r2SCAN-D4/SMD//B3LYP-D4 with 12 explicit outer waters gives [Ga(C3H4N2)2(H2O)4]³⁺(aq) + C3H4N2(aq) ⇌ [Ga(C3H4N2)3(H2O)3]³⁺(aq) + H2O (ligand, in any protonation state: imidazole) (remark: the same calculation in ωB97M-V/SMD missed its lab check; the method's mean absolute error on like measurements is 2.9 log units) a log10 of the association constant at 25 °C of 3.3.
HSE06 gives migration of the Pt interstitial in MgO (No. 225) (path: the lowest for long-range travel, charge 0) (remark: not checked against measurements) a diffusion barrier of 0.88 eV, a ΔV_m (> 0 if the migration barrier rises under compression) of 0.2 Å3, a dE_m/dε for in-plane biaxial strain, (001) plane (ε > 0 in tension, min. over orientations) of -39 meV/%, a maximum ∂E_m/∂ε_biax over orientations, (001) plane, tensile strain positive of 67 meV/%, a smallest signed change in migration barrier per unit tensile strain over all orientations, uniaxial stress along [110] of -34 meV/% and a highest change in migration barrier per unit tensile strain over all orientations, uniaxial stress along [110] of 66 meV/%.
r2SCAN with semicore states predicts that an O atom (bonded to 1 Ga and 2 Zn at 1.82 to 1.90 Å) in amorphous GaZnO_x (Ga/Zn = 1/5) (defect-free, quenched sample 6) (remark: such values missed their lab check; a learned potential made the glass) has a nuclear quadrupole coupling constant C_Q of ¹⁷O of 4.14 MHz.
r2SCAN ΔSCF on r2SCAN+rVV10 geometries predicts that a C atom (in C5HF6O2; bonded to O and 2 C; one of 2 alike) of reacted hexafluoroacetylacetone (enol) (split into C5HF6O2 (on Zn) and H (on O)) on bare wurtzite ZnO(10-10) (coverage 0.75 per nm²) (remark: not checked against measurements; other products may be lower) has an initial-state part of the C 1s shift (relative to C bonded to O and 2 C in gaseous Hhfac, a mean over 2 such atoms) of -0.37 eV.
r2SCAN on HSE06 geometries predicts that a F-on-O substitution adjacent to a F-on-O substitution in monoclinic ZrO2 (charge +1, spin 1/2, on the O site with 3 Zr at a mean 2.09 Å and the O site with 3 Zr at a mean 2.09 Å, about C1 symmetry, nucleus: Zr with 7 O at 2.05 to 2.25 Å, 3.34 Å from the atom with the most spin) (remark: not checked against measurements) has a quadrupolar coupling constant of ⁹¹Zr of -29.2 MHz.
HSE06 on r2SCAN geometries predicts that an In atom (bonded to 5 O and 1 H; to 5 O without the defect; 2.33 Å from the defect) at interstitial H (charge -1; as H on metal; nearest metals In at 1.9 Å, In at 1.9 Å, In at 2.3 Å, In at 3.0 Å and Zn at 3.6 Å) in amorphous In-Zn oxide (In:Zn = 5:1) (remark: such values missed their lab check, which had only other elements; a learned potential made the glass; usually not the lowest form at this charge) has a quadrupole coupling constant C_Q of ¹¹⁵In of -334 MHz.
LAK on r2SCAN geometries gives an O atom (bonded to 4 In; to 3 In without the defect; 3.08 Å from the defect) at an O vacancy holding one H (charge +1; as H on metal; the missing O was bonded to 3 In; nearest metals In at 2.1 Å, In at 2.2 Å, In at 2.9 Å, In at 3.7 Å and In at 3.7 Å) in In-Ga-Zn oxide (amorphous, 4:1:1 metal atomic ratio) (remark: such values missed their lab check; a learned potential made the glass) a nuclear quadrupole coupling constant C_Q of ¹⁷O of -2.15 MHz.
HISS predicts that a W-on-In substitution adjacent to an interstitial F atom in InGaZnO4 (No. 10) (with its cations ordered, on the In site with 6 O neighbours at a mean 2.19 Å, net spin 0 μB at charge +2 and 1 μB at charge +1, in a metastable form at charge +1) (remark: such values missed their lab check) has a spectral width of the emission at T = 0 K (h⁺ capture, initial q = +1) of 0.48 eV.
HSE06 on r2SCAN+rVV10 geometries predicts that AlN (wurtzite, overall cation-site occupancy: Mg 25%, Zr 25%, adjacent basal planes filled with dopants in turn) (stress-free, Al24Mg12Zr12N48 cell, uniform polarization reversal through the layered hexagonal structure) has a calculated VBM–CBM gap (at the transition state) of 3.4 eV.
CCSD(T)//ωB97X-D3(BJ) predicts that gaseous OsO3F2 (name: difluorotrioxoosmium) (remark: not checked against measurements; a large triples correction) has a VEA of 3.37 eV.
r2SCAN+rVV10 gives TiO2-terminated tetragonal SrTiO3 (001), bare before modification, with 0.8 O/nm² substituted by 2 F each (1.21 nm² cell) a pre-modification mean Bader charge of surface Ti that becomes bonded to 1 added F of 2.29 e, a mean Bader charge of surface Ti bonded to 1 added F, after modification of 2.28 e, an avg. Ti-O back bond length, surface before modification, intact bonds, surface Ti with 1 added F of 1.946 Å and an average length of the unbroken Ti–O back bonds after surface modification, for surface Ti atoms with 1 added F attached of 1.870 Å.
rev-vdW-DF2 gives the dissociation of adsorbed HCHO into adsorbed CH2 and O on F-precovered Ru(0001) (11.8 F atoms per nm²) (1.02 nm² cell) (remark: the barrier may be far too high, as the path may not begin at the reactant's lowest pose) a TS C···O distance (bond cleavage) of 2.08 Å, an absolute value of the transition-state imaginary frequency, frozen slab of 278 cm⁻¹, a q_Bader(ads) at the TS of -0.54 e and a ZPE correction to the forward barrier of -0.08 eV.